{"formula": "tetragonal BaIn₂O₄", "sg": "I4₁/amd", "xc": "r2SCAN", "remark": "doubtful", "harmonic mean of the directional hole effective masses [mₑ]": 4.255}
{"formula": "tetragonal Br₄Rb₂Te", "sg": "I4/mmm", "xc": "LDA", "remark": "doubtful", "harmonic mean of the directional hole effective masses [mₑ]": 3.581}
{"formula": "Al5P4Sb", "sg": "I-4", "xc": "r2SCAN", "harmonic mean of the directional hole effective masses [mₑ]": 0.355}
{"formula": "hexagonal Br₆Ca₂Sr", "sg": "P6̄2m", "xc": "AM05", "remark": "doubtful", "harmonic mean of the directional hole effective masses [mₑ]": 0.855}
{"formula": "orthorhombic BO₂SeY", "sg": "Cmc2₁", "xc": "LDA", "remark": "doubtful", "harmonic mean of the directional hole effective masses [mₑ]": 0.665}
{"formula": "PbSnSSe", "sg": "R3m", "xc": "TASK", "remark": "doubtful", "harmonic mean of the directional hole effective masses [mₑ]": 0.110}
{"formula": "tetragonal CaCu₂S₄Si", "sg": "I4̄2m", "xc": "TASK", "harmonic mean of the directional hole effective masses [mₑ]": 0.912}
{"formula": "hexagonal AsBe₂Na₂P", "sg": "P6̄m2", "xc": "PBEsol", "harmonic mean of the directional hole effective masses [mₑ]": 0.350, "G_VRH [GPa]": 37.52, "modulus of elasticity (Hill average) [GPa]": 89.94, "elastic modulus C11 [GPa]": 167.4, "elastic modulus C12 [GPa]": 38.16}
{"formula": "monoclinic AlPS₂Se₂", "sg": "C2", "xc": "PBEsol", "remark": "doubtful", "harmonic mean of the directional hole effective masses [mₑ]": 0.755}
{"formula": "rhombohedral Cd₄Te₅Zn", "sg": "R3m", "xc": "rVV10", "harmonic mean of the directional hole effective masses [mₑ]": 0.115}
{"formula": "MgCd4SeTe4", "sg": "Imm2", "xc": "r2SCAN", "harmonic mean of the directional hole effective masses [mₑ]": 0.277}
{"formula": "monoclinic BrCdSb", "sg": "P2₁/m", "xc": "LDA", "remark": "doubtful: this method may have relaxed the cell to another structure than the given one", "harmonic mean of the directional hole effective masses [mₑ]": 0.508}
{"formula": "tetragonal AlBGaInSb₄", "sg": "I4̄", "xc": "rev-vdW-DF2", "remark": "doubtful: the gap is so narrow that the bands may be inverted", "harmonic mean of the directional hole effective masses [mₑ]": 0.048}
{"formula": "orthorhombic CdCu₂S₂Se₂Zr", "sg": "Fmm2", "xc": "LDA", "remark": "doubtful", "harmonic mean of the directional hole effective masses [mₑ]": 1.024}
{"formula": "monoclinic Mg₆SSe₅", "sg": "C2/m", "xc": "LDA", "harmonic mean of the directional hole effective masses [mₑ]": 0.366}
{"formula": "rhombohedral CaO₈S₂Sr", "sg": "R3̄", "xc": "r2SCAN", "harmonic mean of the directional hole effective masses [mₑ]": 2.826}
{"formula": "tetragonal AgBO₂ (silver metaborate)", "sg": "I4̄2d", "xc": "r2SCAN", "remark": "doubtful", "harmonic mean of the directional hole effective masses [mₑ]": 2.294}
{"formula": "monoclinic Mg₅PbSe₆", "sg": "C2/m", "xc": "PBEsol", "harmonic mean of the directional hole effective masses [mₑ]": 0.622, "G_VRH [GPa]": 36.89, "modulus of elasticity (Hill average) [GPa]": 92.29, "ν (Hill average)": 0.251, "longitudinal acoustic velocity (polycrystalline average) [km/s]": 4.660}
{"formula": "monoclinic Br₃IO₄Y₄", "sg": "Cm", "xc": "HSE06+D3(BJ)", "harmonic mean of the directional hole effective masses [mₑ]": 0.704, "mixing enthalpy with respect to R3̄m YOBr and R3̄m YOI [meV per atom]": 1.277}
{"formula": "Cs2InBiIBr5", "sg": "P1", "xc": "PBEsol", "harmonic mean of the directional hole effective masses [mₑ]": 0.111}
{"formula": "monoclinic AsBiLi₂O₆", "sg": "C2", "xc": "HSE06", "remark": "doubtful", "harmonic mean of the directional hole effective masses [mₑ]": 2.955}
{"formula": "monoclinic Pb₂S₂SeSn₂Te", "sg": "Pm", "xc": "rev-vdW-DF2", "harmonic mean of the directional hole effective masses [mₑ]": 0.304}
{"formula": "monoclinic Cd₂InNaSSe₃", "sg": "Cm", "xc": "PBEsol", "harmonic mean of the directional hole effective masses [mₑ]": 0.319, "G_VRH [GPa]": 11.32, "modulus of elasticity (Hill average) [GPa]": 31.14, "ν (Hill average)": 0.375, "longitudinal acoustic velocity (polycrystalline average) [km/s]": 3.489}
{"formula": "hexagonal BaGa₂O₄ (barium gallate)", "sg": "P6₃22", "xc": "LDA", "harmonic mean of the directional hole effective masses [mₑ]": 0.906}